Computed values

Crystal, Symmetry, System, Method, Remark, Result
amorphous 2:3:1 indium-gallium-zinc oxide, -, "O atom (bonded to 1 In and 2 Ga; 2.81 Å from the defect) at an O vacancy holding two H (charge 0; as two H on metals; the missing O was bonded to 1 In and 2 Ga; nearest metals Ga at 1.8 Å, In at 2.2 Å, Ga at 2.4 Å, Ga at 3.4 Å and Ga at 3.8 Å)", r²SCAN, such values missed their lab check; a learned potential made the glass, quadrupole coupling C_Q of ¹⁷O 5.20 MHz; field-gradient asymmetry η 0.50
4H-SiC, P63mc, "Pd on Si's site, 4H polytype, charge -1, spin 3/2, on the hexagonal site of Si, about C3v symmetry, nucleus: Pd with 4 C at 2.08 to 2.09 Å, part of the defect and with the most spin", HSE, -, net spin on the atom (in its Voronoi cell) 1.016 electrons; net s spin on the atom (in its PAW sphere) -0.003 electrons; net p spin on the atom (in its PAW sphere) 0.101 electrons; net d spin on the atom (in its PAW sphere) 0.723 electrons; net f spin on the atom (in its PAW sphere) 0.001 electrons
gaseous As(SMe)3, -, name: tris(methanethiolato)arsine, G0W0@ωB97X-D3(BJ)//ωB97X-D3(BJ), -, "binding energy of occupied level 1 (counted from the highest, with levels of like energy grouped) 8.6 eV; binding energy of occupied level 2 (counted from the highest, with levels of like energy grouped) 8.8 eV; binding energy of occupied level 3 (counted from the highest, with levels of like energy grouped) 9.1 eV; binding energy of occupied level 4 (counted from the highest, with levels of like energy grouped) 10.0 eV; binding energy of occupied level 5 (counted from the highest, with levels of like energy grouped) 11.1 eV; binding energy of occupied level 6 (counted from the highest, with levels of like energy grouped) 11.3 eV"
luzonite Ga0.75Al0.25As, -, "Al-site Ru, an ordered alloy", r²SCAN with HSE06 band edges, "unreliable, as a larger cell changes the relaxation energy greatly", relaxation energy (electron capture at charge +1) 0.18 eV; mean phonon energy (electron capture at charge +1) 21 meV
H2O* + O* → 2 OH* on Ir(211) with 9.1 O·nm⁻² preadsorbed, -, 1.09 nm² cell, rev-vdW-DF2, "the layer has a lower arrangement that the search missed; the layer rearranges into a higher form than its reference, and a lower one may exist; the search may have missed a lower arrangement of the layer", O-H distance in the transition state (breaking bond) 1.23 Å; H-O distance in the transition state (forming bond) 1.23 Å; magnitude of the transition state's imaginary frequency (rigid slab) 917 cm-1; net Bader charge on the adsorbate in the transition state -0.71 e; zero-point correction to the forward barrier -0.12 eV
amorphous In-Ga-Zn oxide (In:Ga:Zn = 4:1:1), -, "In atom (bonded to 5 O; 3.10 Å from the defect) at interstitial H (charge -1; as a hydroxyl; nearest metals Zn at 2.4 Å, In at 2.7 Å, In at 3.1 Å, Ga at 3.1 Å and Ga at 3.2 Å)", LAK on r²SCAN geometries, "such values missed their lab check, which had only other elements; a learned potential made the glass; it may ionize in a larger cell; metals trap two of the electrons, and in HSE06 such forms are almost never as stable as charge +1; includes a lasting rearrangement of the glass", quadrupole coupling C_Q of ¹¹⁵In -85 MHz
CH3 on Al-terminated Al3Ti(110) with 17.9 Ti atoms per nm² preadsorbed, -, 1.4 nm² cell, rev-vdW-DF2, this method missed its lab check on clean surfaces; the program warned about an electronic state, adsorption energy (negative if bound) -3.07 eV; change in adsorption energy from the clean surface (positive if weaker) -1.13 eV
β-Ga2O3, C2/m, "Fe on Ga's site next to S on O's site, charge 0, spin 5/2, on the O site with 3 Ga at a mean 1.91 Å and the Ga site with 6 O at a mean 2.00 Å, about C1 symmetry, nucleus: Fe with 5 O at 1.94 to 2.15 Å and 1 S at 2.31 Å, part of the defect and with the most spin", DD-PBE0 on HSE06 geometries, -, net spin on the atom (in its Voronoi cell) 4.260 electrons